At the HISS level, the antimony-vacancy pair (Sb_Si–v_Si) in elemental silicon (net spin 0 μB at charge +1 and 1 μB at charge 0) (remark: the spin is unsure; this method missed its lab check) shows a donor level (0/+1) above E_v of 0.31 eV and a donor level (0/+1) below E_c of 1.11 eV.